DFT results

Within PBEsol, bulk diffusion of Zr in Cu (remark: the same calculation in r2SCAN missed its lab check) is found to have an energy of the substitutional Zr above the most stable state of Zr there of 0.00 eV and an energy of the pair of substitutional Zr and a vacancy on Cu sites above the most stable state of Zr there of 0.96 eV.